When the aqueous cleavage of the Si-O bond of Si(CH3)(OH)2-OSiH3 (a cluster model of a low-k organosilicate) by acid hydrolysis with H3O⁺ (6 further explicit waters, etchant at 1 mol/L, associative path) is calculated with LC-ωPBE-D3(BJ)/SMD//B3LYP-D4 (remark: this method missed its lab check; the change with temperature is unreliable; probably too high, as the hydronium must stay beside the bond), the log10 of the Eyring rate constant per bond (s⁻¹) at 80 °C and 1 M etchant is -0.2 and the log10 of the Eyring rate constant per bond (s⁻¹) at 160 °C and 1 M etchant is 0.6.
We ran LC-ωPBE-D3(BJ)/SMD//B3LYP-D4 on the cleavage of the Ga–O bond in the Ga(OH)2(H2O)–OZn(OH)(H2O)2 cluster (a model of In, Ga, Zn or Sn oxide, e.g. IGZO or ITO) by aqueous HCl (reactants plus 3 explicit H2O, preformed etchant complex conc. 1 M, incoming group attaches to the metal first) (remark: this method missed its lab check; the change with temperature is unreliable; the metal has fewer neighbors than in many solids, so may react far more easily than its film; the metal may hold too few waters; ωB97M-V's barriers on metals are below measured ones; forms with a further bridge, which can be much lower, were left out) and found that its log₁₀(k_TST/s⁻¹) per bond (80 °C, [preassociated etchant] = 1 M) is 5.7.
We ran ωB97M-V/C-PCM//B3LYP-D4 on H2O2-mediated oxidation of the silicon model compound Si(SiH3)3–H at the Si–H bond in aqueous solution (1 M etchant, +4 explicit H2O, multi-step oxidation) (remark: this method missed its lab check; the change with temperature is unreliable) and found that its log10 of the Eyring rate constant per bond (s⁻¹) at 80 °C and 1 M etchant is -10.5.
When the aqueous oxidation of the Si-Si bond of SiH2-SiH2 in the ring SiH2(SiH2)4 (a cluster model of amorphous silicon) by peracetic acid (1 M etchant, +3 explicit H2O, multi-step oxidation) is calculated with LC-ωPBE-D3(BJ)/SMD//B3LYP-D4 (remark: this method missed its lab check; the change with temperature is unreliable), the log10 of the Eyring rate constant per bond (s⁻¹) at 80 °C and 1 M etchant is -6.7.
When Hf-N scission by HF at an oxidized Hf nitride surface (aqueous, cluster model Hf(OH)3-NH2) (microsolvated by 3 extra waters, 1 mol/L etchant, metal binds the entering ligand first) is calculated with r2SCAN-D4/SMD//B3LYP-D4 (remark: this method missed its lab check; the change with temperature is unreliable; the metal has fewer neighbors than in many solids, so may react far more easily than its film; the metal may hold too few waters; ωB97M-V's barriers on metals are below measured ones), the log10 of the Eyring rate constant per bond (s⁻¹) at 80 °C and 1 M etchant is 5.2.
We ran PBE0-D3(BJ)/SMD//B3LYP-D4 on Si–N bond rupture upon HF attack on the silicon nitride model compound SiF3-N(SiH3)2 in aqueous media (associative pathway, 4 additional explicit waters, etchant concentration 1 mol/L) (remark: this method missed its lab check; the change with temperature is unreliable; rough, as its top isn't a saddle; ωB97M-V's Si-N barriers are far below those from measured etch rates) and found that its log10 of the Eyring rate constant per bond (s⁻¹) at 80 °C and 1 M etchant is 5.9.
We ran PBE0-D3(BJ)/SMD//B3LYP-D4 on the aqueous reaction of OH⁻ and N(CH3)4⁺ with Si(NH2)2(OH)-NH2 (a model cluster for Si3N4) that breaks the Si–N bond (associative route in 1 M pre-associated etchant with 3 extra explicit solvent waters) (remark: this method missed its lab check; the change with temperature is unreliable; ωB97M-V's Si-N barriers are far below those from measured etch rates) and found that its log₁₀(k_TST/s⁻¹) per bond (80 °C, [preassociated etchant] = 1 M) is 1.7.
When neutral-water cleavage of the Si-Si bond in SiH3-SiH3, a cluster model for silicon, in the aqueous phase (cluster-continuum, 1 added explicit waters, pure H2O, direct pathway without adduct intermediate) is calculated with LC-ωPBE-D3(BJ)/SMD//B3LYP-D4 (remark: this method missed its lab check; the change with temperature is unreliable), the log10 of the Eyring rate constant per bond (s⁻¹) in pure water at 80 °C is -13.1 and the log10 of the Eyring rate constant per bond (s⁻¹) in pure water at 160 °C is -9.4.
When the reaction of H3PO4 with Hf(OH)3–OHf(OH)3 (model compound for HfO2) that cleaves the Hf–O linkage in aqueous solution (1 additional explicit water molecule(s), 1 M etchant, pathway starting with coordination of the new group to the metal) is calculated with LC-ωPBE-D3(BJ)/SMD//B3LYP-D4 (remark: this method missed its lab check; the change with temperature is unreliable; the metal has fewer neighbors than in many solids, so may react far more easily than its film; the metal may hold too few waters; ωB97M-V's barriers on metals are below measured ones; forms with a further bridge, which can be much lower, were left out), the log10 of the Eyring rate constant per bond (s⁻¹) at 80 °C and 1 M etchant is 4.4 and the log10 of the Eyring rate constant per bond (s⁻¹) at 160 °C and 1 M etchant is 5.6.
We ran r2SCAN-D4/SMD//B3LYP-D4 on aqueous-phase scission of the germanium–silicon bond in GeH2(SiH3)-SiH3 (a molecular model for SiGe) by the F⁻ ion (no explicit water beyond the model, etchant concentration 1 mol·L⁻¹, direct mechanism, no adduct formed) (remark: this method missed its lab check; the change with temperature is unreliable; rough, as its top isn't a saddle; with so few waters the barrier may be far off; ωB97M-V's barriers for Ge and SiGe are far above those from measured etch rates) and found that its log10 of the Eyring rate constant per bond (s⁻¹) at 80 °C and 1 M etchant is -2.0.
We ran LC-ωPBE-D3(BJ)/SMD//B3LYP-D4 on B–O bond scission by F⁻(aq) in the B(OH)2–OSi(OH)3 cluster model of borosilicate glass (associative pathway, 6 additional explicit waters, etchant concentration 1 mol/L) (remark: this method missed its lab check; the change with temperature is unreliable) and found that its log10 of the Eyring rate constant per bond (s⁻¹) at 80 °C and 1 M etchant is 2.9.
We ran PBE0-D3(BJ)/SMD//B3LYP-D4 on hydrolysis of the Si–N bond in the silicon nitride cluster model Si(NH2)3-NH2 by water in aqueous solution (2 additional explicit water molecules, pure water, associative mechanism) (remark: this method missed its lab check; the change with temperature is unreliable; ωB97M-V's Si-N barriers are far below those from measured etch rates) and found that its log10 of the Eyring rate constant per bond (s⁻¹) in pure water at 80 °C is 0.2 and its log10 of the Eyring rate constant per bond (s⁻¹) in pure water at 160 °C is 1.0.
We ran r2SCAN-D4/SMD//B3LYP-D4 on the aqueous cleavage of the Ge-Ge bond of GeH(GeH3)(OH)-GeH3 (a cluster model of germanium) by water (helped by H3PO4) (3 further explicit waters, etchant at 1 mol/L, direct path with no adduct) (remark: this method missed its lab check; the change with temperature is unreliable; ωB97M-V's barriers for Ge and SiGe are far above those from measured etch rates) and found that its log10 of the Eyring rate constant per bond (s⁻¹) at 80 °C and 1 M etchant is -9.8 and its log10 of the Eyring rate constant per bond (s⁻¹) at 160 °C and 1 M etchant is -7.5.
We ran ωB97M-V/C-PCM//B3LYP-D4 on the aqueous cleavage of the Si-H bond of SiH(SiH3)2-H (a cluster model of silicon) by OH⁻ with N(CH3)4⁺ (3 further explicit waters, etchant at 1 mol/L, its parts already together, associative path) (remark: this method missed its lab check; the change with temperature is unreliable; rough, as its top isn't a saddle) and found that its log₁₀(k_TST/s⁻¹) per bond (80 °C, [preassociated etchant] = 1 M) is 2.1.
When the aqueous oxidation of the Si-Ge bond of Si(OH)2-Ge on an edge of a ten-atom cage cut from silicon and capped with H, as on a (100) face, with Si elsewhere (a cluster model of SiGe) by H2O2 (3 further explicit waters, etchant at 1 mol/L, multistep oxidation) is calculated with LC-ωPBE-D3(BJ)/SMD//B3LYP-D4 (remark: this method missed its lab check; the change with temperature is unreliable; ωB97M-V's barriers for Ge and SiGe are far above those from measured etch rates), the log10 of the Eyring rate constant per bond (s⁻¹) at 80 °C and 1 M etchant is -3.8.
When the attack of aqueous F⁻, accompanied by NH4⁺, on SiCN (modeled by the Si(CH3)2(NH2)-NHSiH3 cluster) with rupture of the Si–N bond (associative route in 1 M pre-associated etchant with 3 extra explicit solvent waters) is calculated with LC-ωPBE-D3(BJ)/SMD//B3LYP-D4 (remark: this method missed its lab check; the change with temperature is unreliable; ωB97M-V's Si-N barriers are far below those from measured etch rates), the log₁₀(k_TST/s⁻¹) per bond (80 °C, [preassociated etchant] = 1 M) is 1.2.